Computed values

missing O atom with F added, near the boundary of amorphous Al2O3 on amorphous InGaZnO4, 0.7 Å into the a-InGaZnO4 from interface 2 / r²SCAN (remark: one site in one model; a lower structure may be missing; includes a wider rearrangement of the stack; not checked against measurements) / F binding energy relative to interstitial F 6.3 Å into a-InGaZnO4, positive if bound, EF at the CBM of a-InGaZnO4 2.27 eV